Relaxed structures from a DFT study of interstitial H in amorphous In-W-Zn oxide (In:W:Zn = 3:1:2)

They can include metastable forms and reference structures, such as a clean host or a free molecule. Learned potentials proposed many of the starting structures, and made any amorphous part.

A periodic cell (HIn30O95W10Zn20, charge -1), relaxed in HSE06:
156
Lattice="12.6122 0 0 0 12.6122 0 0 0 12.6122" pbc="T T T"
Zn 8.389 2.172 0.099
O 9.995 11.852 0.179
O 0.077 12.585 0.313
O 1.062 7.538 0.356
O 8.853 8.921 0.359
O 6.037 10.825 0.529
Zn 4.218 9.976 0.599
In 8.196 10.892 0.74
O 7.667 3.782 0.836
O 10.354 6.873 0.809
O 2.384 4.409 0.862
O 1.045 10.275 0.864
Zn 2.639 6.452 0.986
In 11.58 10.665 1.028
W 1.901 12.364 1.022
Zn 5.866 0.352 1.066
In 10.964 0.99 1.246
O 5.069 2.234 1.203
In 8.84 5.486 1.196
O 2.183 1.455 1.284
O 3.47 11.495 1.588
O 6.717 6.084 1.696
O 12.403 5.517 1.847
O 9.024 1.522 2.023
O 11.913 2.653 2.03
Zn 9.715 8.345 2.123
O 3.922 8.682 2.055
Zn 0.817 8.616 2.165
Zn 3.383 2.641 2.302
In 6.169 3.865 2.322
O 7.253 12.338 2.353
O 11.48 9.159 2.518
O 10.039 4.48 2.743
O 11.21 12.047 2.656
O 8.752 10.105 2.771
W 11.924 4.233 2.874
O 2.095 6.951 2.92
O 1.404 12.071 2.854
O 8.729 6.9 3.021
O 4.29 4.151 3.124
O 6.61 8.642 3.105
O 6.607 2.065 3.452
O 1.1 3.927 3.521
W 6.979 6.963 3.542
W 8.183 1.148 3.579
O 5.021 6.721 3.618
In 6.701 10.704 3.559
W 3.63 7.961 3.661
O 1.914 9.324 3.845
In 3.064 11.152 3.787
O 3.133 1.54 3.988
O 7.008 4.968 4.043
O 4.947 11.837 4.007
In 10.282 10.315 4.159
In 12.541 12.442 4.207
Zn 8.902 4.428 4.353
O 9.116 12.371 4.378
O 9.099 2.457 4.511
O 11.795 5.04 4.626
In 1.331 5.801 4.667
O 4.234 9.255 4.718
In 4.988 1.124 4.897
O 12.287 1.697 4.915
In 1.642 2.484 5.002
In 4.45 4.719 5.072
O 12.033 10.719 5.134
O 3.172 6.738 5.229
O 9.926 8.427 5.214
O 7.057 0.527 5.285
O 7.259 7.216 5.348
O 0.229 7.347 5.584
O 7.115 10.489 5.553
O 1.893 11.892 5.584
Zn 10.574 2.119 5.74
In 10.865 6.662 5.681
In 0.841 9.357 5.68
O 5.049 2.884 5.887
O 2.301 4.283 5.869
O 9.32 5.347 5.998
In 8.267 8.906 6.32
O 9.453 10.79 6.443
W 8.282 12.178 6.419
O 9.417 0.854 6.813
In 7.42 5.446 6.831
O 5.276 5.406 6.857
O 3.904 0.593 6.952
In 5.271 10.379 6.951
O 1.581 1.872 7.106
O 2.049 8.483 7.23
H 4.49 12.433 7.186
In 3.759 7.088 7.273
O 5.373 8.332 7.288
W 2.014 12.546 7.31
O 10.775 2.937 7.422
O 7.515 3.52 7.655
O 12.329 9.138 7.664
O 0.233 12.379 7.737
In 5.54 3.138 7.845
O 11.694 6.439 7.807
In 1.871 4.019 7.924
O 1.826 6.138 7.891
O 7.323 12.142 7.903
O 2.667 11.046 8.018
Zn 12.209 1.778 8.118
W 0.578 7.549 8.111
O 7.662 9.298 8.207
Zn 11.226 4.625 8.296
Zn 9.042 2.622 8.46
O 3.714 3.682 8.748
O 7.734 6.284 8.692
Zn 12.102 10.763 8.758
O 0.191 3.597 8.983
In 6.42 7.811 9.021
O 2.344 0.533 9.322
O 4.356 6.891 9.334
Zn 8.836 10.167 9.415
O 10.444 11.118 9.539
Zn 3.542 1.918 9.71
O 5.505 1.926 9.654
O 8.559 1.317 9.791
O 9.98 4.112 9.767
O 0.799 7.85 9.822
O 11.63 1.118 9.928
In 6.775 0.259 9.995
Zn 4.188 5.123 10.082
Zn 8.775 5.549 10.122
In 3.167 11.187 10.119
O 5.192 11.443 10.147
O 9.094 8.398 10.291
O 0.886 10.842 10.272
In 9.894 0.075 10.735
O 2.292 5.066 10.709
In 0.733 0.307 10.78
In 11.504 3.098 10.848
O 7.939 11.249 10.935
O 10.98 6.651 10.994
Zn 3.985 7.866 10.954
O 6.051 8.296 11.03
O 5.748 4.711 11.152
Zn 6.254 10.214 11.226
O 0.881 2.268 11.462
O 3.38 2.757 11.482
O 3.196 9.524 11.48
In 1.012 9.176 11.625
W 9.988 7.964 11.731
In 5.514 2.791 11.807
W 1.853 3.825 11.884
O 8.321 6.319 11.853
O 2.555 12.268 11.913
O 0.036 4.468 11.972
O 11.376 9.188 11.957
O 6.827 1.149 12.082
O 10.223 1.955 12.136
In 6.214 6.466 12.276
O 4.172 6.756 12.511
Zn 12.216 6.276 12.572

A periodic cell (HIn30O95W10Zn20, charge -1), relaxed in r2SCAN:
156
Lattice="12.6122 0 0 0 12.6122 0 0 0 12.6122" pbc="T T T"
Zn 12.173 6.238 0.044
Zn 8.385 2.089 0.103
O 9.916 11.832 0.267
O 0.055 12.586 0.339
O 1.048 7.498 0.366
O 8.833 8.923 0.418
O 6.06 10.871 0.43
Zn 4.276 9.989 0.541
O 7.61 3.735 0.719
Zn 2.674 6.392 0.841
O 10.334 6.872 0.809
O 1.019 10.282 0.814
O 2.328 4.367 0.918
In 8.18 10.845 1.036
Zn 5.882 0.332 1.144
In 8.83 5.44 1.104
In 11.563 10.691 1.056
W 1.92 12.307 1.062
O 5.094 2.204 1.212
In 10.973 0.974 1.313
O 2.215 1.415 1.318
O 4.072 8.396 1.648
O 3.472 11.411 1.592
O 6.716 6.067 1.655
O 8.994 1.457 2.035
O 12.323 5.63 2.041
Zn 0.749 8.578 2.024
O 11.97 2.628 2.078
Zn 9.71 8.298 2.172
Zn 3.42 2.64 2.276
In 6.18 3.865 2.272
O 11.478 9.137 2.504
O 7.218 12.24 2.483
O 9.945 4.381 2.593
O 2.397 6.658 2.781
O 11.223 12.049 2.782
W 11.851 4.209 2.925
O 6.678 8.618 2.92
O 1.388 12.021 2.889
O 8.788 10.019 2.964
O 4.314 4.187 3.081
O 8.765 6.812 3.084
W 3.71 7.969 3.359
O 2.018 9.137 3.393
O 6.651 2.125 3.466
W 6.99 6.977 3.527
W 8.188 1.175 3.644
O 1.022 4.002 3.636
O 5.034 6.691 3.731
In 6.426 10.638 3.726
In 3.029 11.137 3.917
O 4.867 12.023 3.921
O 3.247 1.712 4.007
O 6.961 4.962 4.076
O 4.489 9.418 4.148
In 10.419 10.248 4.222
Zn 8.875 4.47 4.269
In 12.579 12.454 4.361
O 9.153 2.478 4.538
O 9.112 12.39 4.532
In 1.566 5.841 4.565
O 11.405 4.584 4.733
In 4.654 4.642 5.046
In 4.955 1.113 5.088
O 12.393 1.737 5.108
In 1.735 2.531 5.052
O 0.13 7.247 5.107
O 2.993 7.321 5.207
O 12.223 10.581 5.174
O 7.059 0.618 5.313
O 7.2 7.351 5.326
O 9.925 8.426 5.324
In 1.121 9.105 5.406
O 1.874 12.44 5.531
Zn 10.802 2.754 5.57
H 2.571 10.236 5.564
In 10.853 6.613 5.694
O 6.883 10.561 5.735
O 2.515 4.4 5.823
O 9.231 5.372 5.952
O 5.15 2.892 6.074
In 8.211 8.998 6.311
W 8.298 12.273 6.436
O 9.412 10.831 6.502
In 7.378 5.524 6.824
O 5.248 5.677 6.753
O 4.236 0.033 6.879
O 9.302 0.899 7.105
O 2.178 1.96 7.154
In 3.672 7.25 7.235
W 2.249 0.042 7.308
O 10.75 2.943 7.426
O 1.801 8.528 7.381
In 5.388 10.872 7.482
O 4.985 8.864 7.562
O 11.721 6.355 7.725
O 7.539 3.664 7.809
O 7.073 12.206 7.84
O 0.387 12.515 7.765
In 1.984 4.093 7.936
O 1.808 6.162 7.861
O 12.04 9.009 8.008
O 2.692 11.021 7.991
Zn 12.091 1.67 8.106
In 5.603 3.17 8.05
O 7.561 9.401 8.209
Zn 11.324 4.579 8.323
W 0.488 7.574 8.291
Zn 9.056 2.634 8.472
O 7.706 6.441 8.652
Zn 12.154 10.863 8.664
O 0.264 3.446 8.872
O 3.792 3.779 8.877
In 6.301 7.911 8.982
O 4.351 6.904 9.27
Zn 8.915 10.167 9.314
O 2.449 0.532 9.37
O 10.475 11.178 9.47
O 5.469 1.864 9.741
O 5.227 11.224 9.745
Zn 3.491 2.011 9.788
O 10.008 4.158 9.768
O 8.56 1.394 9.863
In 6.802 0.266 9.98
O 11.592 1.107 9.963
Zn 8.71 5.548 10.024
O 0.89 7.736 10.008
In 3.139 11.152 10.098
O 0.882 10.836 10.23
Zn 4.136 5.225 10.273
O 9.061 8.464 10.296
O 2.167 5.012 10.69
In 9.857 0.039 10.781
In 0.731 0.28 10.779
O 7.963 11.272 10.753
In 11.465 3.072 10.881
Zn 3.959 7.915 10.88
O 5.872 4.669 11.032
O 11.014 6.716 10.996
O 6.015 8.316 11.053
Zn 6.39 10.21 11.181
O 0.871 2.239 11.467
O 3.189 9.524 11.478
O 3.404 2.801 11.564
In 0.973 9.176 11.612
W 9.97 7.995 11.728
In 5.59 2.792 11.83
O 8.337 6.324 11.787
W 1.812 3.787 11.924
O 2.552 12.239 11.914
O 11.349 9.237 11.968
O 6.826 1.062 12.111
O 12.564 4.426 12.074
O 10.226 1.924 12.191
In 6.227 6.443 12.203
O 4.111 6.471 12.176

A periodic cell (HIn30O95W10Zn20, charge -1), relaxed in HSE06:
156
Lattice="12.6122 0 0 0 12.6122 0 0 0 12.6122" pbc="T T T"
Zn 12.169 6.242 0.035
Zn 8.372 2.111 0.124
O 9.907 11.818 0.27
O 1.047 7.509 0.352
O 8.839 8.934 0.418
O 6.083 10.863 0.422
O 0.054 12.593 0.359
Zn 4.286 9.988 0.532
O 7.625 3.761 0.753
Zn 2.679 6.412 0.822
O 10.333 6.878 0.8
O 1.008 10.292 0.804
O 2.315 4.385 0.877
Zn 5.915 0.335 1.125
In 8.813 5.475 1.119
In 11.558 10.698 1.059
In 8.189 10.832 1.085
W 1.917 12.293 1.066
O 5.111 2.209 1.206
In 10.961 0.967 1.324
O 2.228 1.382 1.343
O 6.71 6.103 1.642
O 3.454 11.395 1.583
O 4.056 8.406 1.665
O 8.973 1.418 2.044
O 12.309 5.611 2.037
Zn 0.752 8.587 2.011
O 11.929 2.635 2.103
Zn 9.73 8.301 2.168
Zn 3.466 2.596 2.302
In 6.191 3.881 2.275
O 11.496 9.145 2.495
O 7.19 12.212 2.501
O 9.935 4.405 2.588
O 2.406 6.651 2.781
O 11.229 12.056 2.781
W 11.82 4.215 2.931
O 1.39 12.002 2.896
O 6.689 8.65 2.952
O 8.844 10.013 2.959
O 4.335 4.175 3.094
O 8.748 6.825 3.064
W 3.702 7.958 3.36
O 2.005 9.111 3.409
O 6.656 2.128 3.452
W 6.987 7.001 3.52
W 8.175 1.183 3.653
O 0.977 4.018 3.672
O 5.046 6.709 3.69
In 6.361 10.656 3.747
In 2.996 11.105 3.928
O 4.809 12.017 3.944
O 3.237 1.729 4.043
O 6.968 4.985 4.05
O 4.465 9.403 4.151
In 10.441 10.222 4.22
Zn 8.877 4.49 4.283
In 12.581 12.45 4.348
O 9.139 2.478 4.531
O 9.084 12.401 4.528
In 1.578 5.84 4.561
O 11.354 4.576 4.729
In 4.668 4.62 5.049
In 4.919 1.091 5.123
O 12.399 1.719 5.103
In 1.715 2.541 5.055
O 0.139 7.224 5.126
O 3.024 7.285 5.198
O 12.226 10.582 5.16
O 7.029 0.607 5.292
O 7.202 7.358 5.306
O 9.942 8.42 5.333
In 1.097 9.096 5.407
Zn 10.799 2.729 5.581
H 2.555 10.217 5.572
O 1.862 12.412 5.553
In 10.858 6.612 5.722
O 6.877 10.562 5.725
O 2.518 4.392 5.815
O 9.215 5.408 5.966
O 5.162 2.879 6.075
In 8.211 9.004 6.271
W 8.269 12.262 6.414
O 9.394 10.842 6.479
O 5.266 5.688 6.715
O 4.226 0.024 6.893
In 7.38 5.524 6.855
O 9.246 0.893 7.079
O 2.202 1.938 7.142
In 3.701 7.266 7.22
W 2.223 0.038 7.313
O 10.749 2.925 7.438
O 1.821 8.51 7.354
In 5.355 10.887 7.498
O 5.003 8.88 7.573
O 11.753 6.344 7.731
O 7.527 3.66 7.81
O 7.052 12.187 7.821
O 0.389 12.52 7.777
In 2.018 4.104 7.913
O 1.836 6.167 7.863
In 5.611 3.136 8.041
O 12.081 8.992 7.981
O 2.69 11.033 8.001
Zn 12.104 1.68 8.142
O 7.614 9.347 8.178
Zn 11.357 4.556 8.345
W 0.517 7.564 8.279
Zn 9.055 2.642 8.479
O 7.694 6.417 8.682
Zn 12.163 10.844 8.689
O 0.314 3.44 8.827
O 3.812 3.775 8.856
In 6.326 7.918 8.977
O 4.379 6.909 9.244
Zn 8.928 10.165 9.291
O 2.433 0.533 9.378
O 10.484 11.183 9.474
O 5.469 1.855 9.729
O 5.214 11.239 9.747
Zn 3.49 2.011 9.772
O 10.037 4.155 9.788
O 8.571 1.381 9.856
In 6.809 0.274 9.962
O 11.594 1.112 9.997
Zn 8.763 5.58 10.047
O 0.899 7.754 9.986
In 3.133 11.171 10.104
O 0.88 10.848 10.249
Zn 4.154 5.235 10.251
O 9.068 8.48 10.319
O 2.179 5.009 10.674
O 7.961 11.288 10.704
In 9.847 0.025 10.781
In 0.731 0.289 10.802
In 11.442 3.055 10.928
Zn 3.98 7.931 10.852
O 10.989 6.73 10.993
O 6.028 8.321 11.033
O 5.849 4.659 11.074
Zn 6.408 10.221 11.175
O 0.863 2.249 11.477
O 3.189 9.534 11.459
O 3.388 2.796 11.552
In 0.979 9.184 11.609
W 9.971 8.01 11.741
In 5.559 2.783 11.826
O 8.33 6.339 11.801
W 1.81 3.797 11.899
O 2.537 12.241 11.924
O 12.568 4.435 12.04
O 11.352 9.233 11.976
O 6.821 1.087 12.093
O 10.212 1.913 12.214
In 6.225 6.448 12.197
O 4.121 6.506 12.163

A periodic cell (HIn30O95W10Zn20, charge -1), relaxed in r2SCAN:
156
Lattice="12.6122 0 0 0 12.6122 0 0 0 12.6122" pbc="T T T"
Zn 12.199 6.275 0.026
Zn 8.352 2.034 0.086
O 10.021 11.845 0.177
O 0.133 12.574 0.22
O 8.926 8.977 0.302
O 1.064 7.543 0.407
O 6.155 10.644 0.403
O 7.539 3.707 0.632
Zn 4.344 9.979 0.589
O 10.305 6.863 0.754
In 8.207 10.953 0.792
O 1.194 10.328 0.858
In 11.673 10.697 0.948
O 2.391 4.33 0.957
In 8.813 5.399 0.965
Zn 2.628 6.382 0.965
W 2.047 12.334 0.989
Zn 5.679 0.346 1.207
In 11.057 0.965 1.205
O 5.024 2.331 1.23
O 2.11 1.458 1.317
O 3.824 11.824 1.266
O 6.835 6.06 1.671
O 9.125 1.498 2.026
O 11.913 2.697 1.96
O 12.344 5.688 1.998
Zn 9.719 8.34 2.072
Zn 0.802 8.611 2.148
O 3.886 8.875 2.112
Zn 3.312 2.841 2.158
In 6.149 3.917 2.304
O 7.26 12.378 2.342
O 11.484 9.175 2.431
O 9.911 4.443 2.518
O 11.375 12.06 2.646
W 11.821 4.259 2.833
O 8.775 10.121 2.777
O 2.232 6.732 2.881
O 1.767 11.959 2.867
O 8.782 6.963 3.124
O 6.642 8.696 3.121
O 4.277 4.192 3.152
O 6.826 2.224 3.418
O 5.06 6.728 3.432
H 2.863 0.818 3.467
W 8.326 1.256 3.64
O 0.949 3.911 3.571
W 7.025 7.016 3.559
W 3.636 7.849 3.594
In 6.787 10.776 3.639
O 1.825 9.099 3.782
O 4.943 11.824 3.81
O 3.244 1.6 3.907
In 3.194 10.793 3.883
In 10.382 10.424 4.036
O 6.966 5.012 4.097
Zn 8.843 4.477 4.154
In 0.126 12.593 4.197
O 9.169 12.352 4.494
O 9.332 2.512 4.551
O 11.429 4.758 4.629
In 1.379 5.712 4.671
O 4.171 9.07 4.81
In 1.395 2.284 5.028
In 5.009 0.903 5.113
In 4.372 4.58 5.14
O 12.07 10.82 5.068
O 3.217 6.638 5.222
O 7.141 0.644 5.254
O 9.899 8.558 5.265
O 0.132 7.231 5.368
O 7.181 7.289 5.396
In 0.775 9.352 5.63
O 2.095 11.286 5.628
In 10.758 6.724 5.68
O 6.962 10.583 5.687
O 2.334 4.114 5.786
O 5.055 2.759 5.946
Zn 10.71 3.354 5.881
O 9.245 5.323 5.871
In 8.197 9.023 6.336
W 8.377 12.332 6.482
O 0.011 2.819 6.551
In 7.346 5.412 6.732
O 9.392 10.86 6.687
O 4.409 12.338 6.743
O 2.398 1.348 6.774
O 5.204 5.425 6.88
O 9.459 0.941 7.063
In 3.72 7.185 7.211
O 1.952 8.411 7.166
W 2.369 12.204 7.252
O 5.166 8.652 7.443
In 5.496 10.709 7.525
O 12.251 9.07 7.588
O 10.301 3.345 7.699
O 0.622 11.984 7.666
O 7.329 3.638 7.846
In 1.553 3.92 7.772
O 1.689 6.051 7.8
O 11.566 6.492 7.792
In 5.364 3.174 7.925
O 7.146 12.267 7.851
Zn 11.759 2.036 8.11
W 0.533 7.508 8.118
O 3.151 10.735 8.146
O 7.499 9.456 8.249
O 7.767 6.428 8.515
Zn 8.796 2.763 8.715
O 3.439 3.631 8.725
Zn 11.045 4.875 8.684
Zn 12.168 10.697 8.713
In 6.328 7.81 8.956
O 2.473 0.392 9.25
O 0.011 3.759 9.169
O 4.264 6.866 9.281
Zn 8.891 10.189 9.333
O 10.515 11.105 9.502
O 5.418 1.92 9.711
O 11.617 1.117 9.804
Zn 3.429 1.908 9.768
O 0.842 7.825 9.823
O 5.351 11.21 9.814
O 8.497 1.371 9.945
In 6.742 0.264 10.035
Zn 4.032 5.084 9.991
Zn 8.542 5.59 10.027
O 9.832 4.211 10.128
O 9.182 8.417 10.182
In 3.247 11.129 10.175
O 0.911 10.773 10.251
In 9.906 0.045 10.714
In 0.749 0.267 10.655
In 11.479 3.095 10.924
O 2.24 5.146 10.855
Zn 3.967 7.833 10.926
O 8.013 11.28 10.851
O 5.657 4.75 11.041
O 11.097 6.697 10.994
O 6.032 8.235 10.977
Zn 6.432 10.118 11.145
O 0.892 2.261 11.369
O 3.374 2.79 11.515
O 3.259 9.5 11.536
In 1.063 9.154 11.617
W 10.032 8.004 11.67
In 5.557 2.83 11.829
O 8.264 6.389 11.757
O 2.554 12.338 11.796
W 1.821 3.806 11.934
O 11.445 9.216 11.924
O 10.216 1.888 12.123
O 6.708 1.041 12.152
O 0.003 4.421 12.163
In 6.172 6.455 12.252
O 4.159 6.816 12.565

A periodic cell (HIn30O95W10Zn20, charge -1), relaxed in HSE06:
156
Lattice="12.6122 0 0 0 12.6122 0 0 0 12.6122" pbc="T T T"
Zn 12.201 6.278 0.041
Zn 8.354 2.076 0.093
O 10.006 11.854 0.174
O 0.13 12.578 0.236
O 8.945 9.001 0.311
O 1.064 7.56 0.411
O 6.178 10.635 0.399
Zn 4.363 9.972 0.596
O 7.554 3.744 0.657
O 10.303 6.881 0.756
In 8.214 10.953 0.819
O 2.389 4.318 0.942
Zn 2.632 6.394 0.947
O 1.188 10.346 0.857
In 11.666 10.723 0.941
In 8.792 5.449 1.002
W 2.063 12.312 1.001
Zn 5.702 0.38 1.195
In 11.058 0.977 1.198
O 5.038 2.351 1.216
O 3.83 11.83 1.242
O 2.114 1.421 1.34
O 6.811 6.095 1.659
O 9.124 1.476 2.03
O 11.885 2.703 1.993
O 12.328 5.677 2.016
Zn 9.726 8.359 2.08
Zn 0.795 8.645 2.143
O 3.889 8.851 2.113
Zn 3.338 2.832 2.159
In 6.162 3.937 2.301
O 7.245 12.376 2.344
O 11.481 9.212 2.42
O 9.899 4.462 2.515
O 11.377 12.081 2.64
W 11.791 4.262 2.848
O 8.769 10.136 2.792
O 2.263 6.71 2.883
O 1.793 11.926 2.875
O 8.761 6.976 3.101
O 6.637 8.702 3.134
O 4.303 4.179 3.168
O 6.852 2.242 3.396
O 5.065 6.735 3.438
H 2.865 0.815 3.469
W 8.321 1.261 3.632
O 0.902 3.925 3.614
W 7.019 7.026 3.562
W 3.637 7.839 3.586
In 6.769 10.782 3.638
O 1.83 9.075 3.785
O 4.921 11.804 3.825
O 3.249 1.59 3.91
In 10.378 10.444 4.033
In 3.184 10.777 3.95
O 6.987 5.034 4.061
Zn 8.862 4.489 4.189
In 0.141 12.578 4.177
O 9.326 2.499 4.543
O 9.148 12.358 4.486
O 11.36 4.726 4.633
In 1.401 5.71 4.667
O 4.163 9.047 4.807
In 1.401 2.271 5.027
O 12.083 10.802 5.032
In 4.983 0.873 5.138
O 7.115 0.636 5.22
In 4.374 4.552 5.151
O 3.224 6.629 5.223
O 0.118 7.201 5.332
O 9.909 8.556 5.267
O 7.183 7.302 5.384
In 0.752 9.316 5.616
In 10.755 6.724 5.701
O 6.967 10.585 5.673
O 2.072 11.238 5.668
O 2.343 4.105 5.782
Zn 10.75 3.273 5.872
O 9.221 5.369 5.9
O 5.046 2.731 5.959
In 8.205 9.035 6.308
W 8.341 12.322 6.454
O 0.048 2.798 6.56
O 9.382 10.88 6.655
O 4.386 12.289 6.735
O 2.408 1.298 6.755
In 7.347 5.429 6.768
O 5.219 5.426 6.851
O 9.386 0.943 7.034
O 1.946 8.382 7.145
In 3.738 7.2 7.194
W 2.342 12.181 7.272
O 5.159 8.673 7.467
In 5.493 10.712 7.54
O 12.268 9.056 7.585
O 10.331 3.308 7.684
O 0.604 12 7.67
O 7.323 3.639 7.839
In 1.57 3.929 7.765
O 1.677 6.046 7.806
O 11.585 6.496 7.796
O 7.119 12.251 7.826
In 5.375 3.155 7.921
Zn 11.804 2.03 8.137
W 0.547 7.505 8.123
O 7.529 9.424 8.221
O 3.122 10.737 8.177
O 7.74 6.41 8.557
Zn 8.802 2.754 8.681
O 3.454 3.631 8.706
Zn 11.076 4.845 8.651
Zn 12.167 10.689 8.727
In 6.335 7.819 8.953
O 0.041 3.736 9.164
O 2.456 0.392 9.255
O 4.267 6.866 9.257
Zn 8.895 10.19 9.324
O 10.512 11.121 9.498
O 5.415 1.912 9.696
O 11.625 1.116 9.835
Zn 3.425 1.91 9.752
O 0.858 7.835 9.813
O 5.343 11.225 9.815
O 8.503 1.363 9.921
In 6.748 0.273 10.024
Zn 4.035 5.091 9.984
O 9.863 4.218 10.101
Zn 8.576 5.604 10.063
O 9.195 8.43 10.213
In 3.246 11.144 10.19
O 0.9 10.78 10.27
In 9.896 0.047 10.708
In 0.744 0.267 10.686
O 8.005 11.295 10.815
In 11.48 3.098 10.927
O 2.237 5.132 10.853
Zn 3.974 7.845 10.905
O 11.098 6.725 11.012
O 6.032 8.239 10.961
O 5.647 4.744 11.056
Zn 6.441 10.128 11.14
O 0.89 2.264 11.386
O 3.363 2.787 11.505
O 3.257 9.509 11.53
In 1.067 9.168 11.624
W 10.044 8.022 11.691
In 5.534 2.832 11.817
O 8.26 6.404 11.78
O 2.537 12.333 11.805
W 1.818 3.803 11.929
O 11.452 9.228 11.937
O 6.711 1.079 12.132
O 10.217 1.9 12.126
O 0.008 4.422 12.156
In 6.167 6.456 12.242
O 4.16 6.815 12.534
